First-principles data

Compound, Space group, System, Method, Result
BaInTaO5, -, "(110) film, about 11 Å thick (on the ordered crystal's own axes), with Ra for the outermost Ba", HISS, theoretical electronic band gap 4.92 eV
Zr6RuSn2, "P-62m, no. 189", "neutral H interstitial defect, 27-site supercell", SOGGA, density of states within about 0.4 eV of the Fermi energy 0.955 states/eV per atom
WPt, "Amm2, no. 38", "Co at the Pt position (next to 4 Pt and 8 W), 1 in every 18 substituted", DFT (r2SCAN), density of states within about 0.4 eV of the Fermi energy 0.579 states/eV per atom
ZrIr4Sn6, I-42m, -, DFT (r2SCAN), theoretical electronic band gap 0.00 eV